Simulation summary

Formula, Symmetry, Theory, AFQMC correction to the cohesive energy [eV atom⁻¹]
rock-salt magnesium monosulfide, Fm3̄m, AFQMC on cohesion (against r²SCAN+rVV10), -0.13
SrAl₂O₄ (strontium monoaluminate), C2, AFQMC on cohesion (against r²SCAN), -0.04
ordered In₀.₇₅Al₀.₂₅N, I4̄2m, AFQMC on cohesion (against r²SCAN), 0.11
ordered Sr₀.₅Ca₀.₅O, P4/mmm, AFQMC on cohesion (against r²SCAN), -0.12
KRb₂SbBr₆, Fm3̄m, AFQMC on cohesion (against r²SCAN), 0.08
KCs₂SbF₆, Fm3̄m, AFQMC on cohesion (against r²SCAN), 0.02
MgBe2Se3, Cc, AFQMC on cohesion (against r²SCAN), 0.00
Be₂SrN₂, I4/mcm, AFQMC on cohesion (against r²SCAN+rVV10), -0.23